two-layer pseudowollastonite (CaSiO₃) (C2/c), neutral V_O, 8f site at (0.11, 0.31, 0.75), O-rich conditions by DFT (r2SCAN) → E_f 5.6 eV
ScPdPtGa (F4̄3m), neutral V_Sc, scandium-rich environment by DFT (r2SCAN) → E_f 0.7 eV
Cd3ZnTe4 (P-43m), neutral Cd vacancy, Cd-rich by r²SCAN+rVV10 → E_f 2.7 eV
ZnGaAlO₄ (Imma), neutral V_Al, aluminum-rich environment by DFT (r2SCAN) → E_f 12.9 eV
Y₃WB₇ (Cmcm), neutral V_B, B-rich chemical potential, lattice site 4c, frac. coords. [0, 0.46, 0.25] by DFT (r2SCAN) → E_f 2.4 eV
SnO (Cmce), neutral V_O, oxygen-rich environment by r²SCAN+rVV10 (remark: Another defect let the crystal relax to a form that is 35 meV per atom lower, so the crystal is unstable at 0 K, and these numbers are for the undistorted form) → E_f 3.9 eV
Ba₃NiO₄ (R3̄), neutral V_Ba, barium-rich environment by r²SCAN+U → E_f 6.5 eV
Te4O9 (R-3), neutral O vacancy, site 18f at 0.02 0.17 0.26, O-rich by r²SCAN+rVV10 → E_f 2.1 eV
Zr₃ZnN (Cmcm), neutral V_Zr, 8f site at (0, 0.37, 0.05), Zr-rich conditions by DFT (r2SCAN) → E_f 3.4 eV
Bi₂O₂(SO₄) (C2/c), neutral V_Bi, bismuth-rich environment by DFT (r2SCAN) → E_f 6.2 eV
K6NbAs3O (P213), neutral As vacancy, As-rich by r²SCAN+rVV10 → E_f 3.5 eV
CuSi₂P₃ (Imm2), neutral V_P, 2b position, fractional coordinates (0, 0.5, 0.25), phosphorus-rich conditions by DFT (r2SCAN) → E_f 2.2 eV
C₇H₈O₂S (P2₁/c), neutral V_O, Wyckoff position 4e at (0.04, 0.6, 0.18), O-rich limit by r²SCAN+rVV10 → E_f 2.5 eV
FeSi-type RuSi (P213), neutral Ru vacancy, Ru-rich by DFT (r2SCAN) → E_f 1.6 eV
ScZn12 (I4/mmm), neutral Sc vacancy, Sc-rich by DFT (r2SCAN) → E_f 3.1 eV
Nb₂CAs MAX phase, neutral V_As, arsenic-rich environment by DFT (r2SCAN) → E_f 2.4 eV
L21 LaCu₂In, neutral V_Cu, copper-rich environment by DFT (r2SCAN) → E_f -0.1 eV
VAl10 (Fd-3m), neutral V vacancy, V-rich by DFT (r2SCAN) → E_f 2.8 eV
YTiSi (P4/nmm), neutral V_Si, silicon-rich environment by DFT (r2SCAN) → E_f 3.3 eV
Ba(BF₄)(PF₆) (P6̄2m), neutral V_Ba, Wyckoff position 2d (1/3, 2/3, 0.5), Ba-rich conditions by DFT (r2SCAN) → E_f 16.0 eV
Sr₃ZnCoO₆ (C2/c), neutral V_O, 8f site at (0.07, 0.34, 0.04), O-rich conditions by r²SCAN+U → E_f 2.1 eV
stannite Cu2CdGeSe4 (I-42m), neutral Cd vacancy, Cd-rich by DFT (r2SCAN) → E_f 1.5 eV
Co₂₀Al₃B₆ (Fm3̄m), neutral V_Co, 32f site at (0.38, 0.38, 0.38), Co-rich conditions by DFT (r2SCAN) → E_f 1.4 eV
PrNiZn (P6̄2m), neutral V_Pr, praseodymium-rich environment by DFT (r2SCAN) → E_f 2.1 eV